DFT results

With r2SCAN meta-GGA, we obtain for cleavage fracture on a (100) plane decorated with Ti_Cu substitutional defects in copper (Cu) [Fm-3m, no. 225] (Γ_Ti = 3.92 nm⁻² (1 per 4 primitive 2D cells), cell charge q = 0, cleaved between atomic planes spaced by 1.79 Å) (remark: not checked against measurements) a change in work of separation per Ti solute atom vs. the undoped crystal, without surface relaxation of 0.31 eV, a σ_max of the rigid traction–separation curve of 23.7 GPa and a change in peak cohesive stress (σ_max − σ_max,pure)/σ_max,pure of 0.8 %.